Computed values

We ran GW (G0W0@r²SCAN) on ordered GaAl2O5 (space group Pnnm) and found that its theoretical smallest valence-to-conduction band separation at the same k-point is 6.99 eV, its Z_VBM is 0.79, its Z factor at the conduction band edge is 0.85, its theoretical SOC-corrected band gap is 6.98 eV and its theoretical direct gap E_g,dir with spin-orbit coupling included is 6.99 eV.